{"compound": "C4 Hf1 Ta3", "space_group": "Cmmm", "system": "(201) surface", "method": "r²SCAN", "electron work function [eV]": 3.37}
{"compound": "Co1 Ta2", "space_group": "I4/mcm", "system": "(310) surface, NM calculation", "method": "r²SCAN", "electron work function [eV]": 4.30}
{"compound": "Fe2CoSn3", "space_group": "Cmmm", "system": "(041) surface", "method": "r²SCAN", "electron work function [eV]": 4.30}
{"compound": "Ti4VGe3", "space_group": "I4/mcm", "system": "(101) surface", "method": "r²SCAN", "electron work function [eV]": 3.94}
{"compound": "Al2 Hf1 Zn1", "space_group": "P4/mmm", "system": "(212) surface", "method": "r²SCAN", "electron work function [eV]": 4.21}
{"compound": "C7 Nb10", "space_group": "C2/m", "system": "(130) surface", "method": "r²SCAN", "electron work function [eV]": 3.20}
{"compound": "Hf5Si4", "space_group": "P41212", "system": "(110) surface", "method": "r²SCAN", "electron work function [eV]": 4.42}
{"compound": "gamma TiAl", "system": "(101) surface", "method": "r²SCAN", "electron work function [eV]": 4.33}
{"compound": "Ga1 Ir1 Ti6", "space_group": "Pm-3", "system": "(111) surface", "method": "LDA", "electron work function [eV]": 3.74}
{"compound": "In1 N1 Ti3", "space_group": "Pm-3m", "system": "(310) surface", "method": "GGA-PBEsol", "electron work function [eV]": 3.60}
{"compound": "Mo7 Zr1", "space_group": "P4/mmm", "system": "(111) surface", "method": "r²SCAN", "electron work function [eV]": 4.04}
{"compound": "Bi3 Si1 Th4", "space_group": "P2/c", "system": "(111) surface", "method": "r2SCAN+rVV10", "electron work function [eV]": 3.48}
{"compound": "Sc4AsTe3", "space_group": "Cmmm", "system": "(201) surface", "method": "r2SCAN+rVV10", "electron work function [eV]": 3.43}
{"compound": "Ta2N", "space_group": "P-31m", "system": "(0001) surface", "method": "r²SCAN", "electron work function [eV]": 4.85}
{"compound": "Si1 Sn3 Zr5", "space_group": "P63/mcm", "system": "(10-10) surface", "method": "r2SCAN+rVV10", "electron work function [eV]": 4.39}
{"compound": "Ge2 Ir2 Th1", "space_group": "P4/nmm", "system": "(101) surface", "method": "r²SCAN", "electron work function [eV]": 3.59}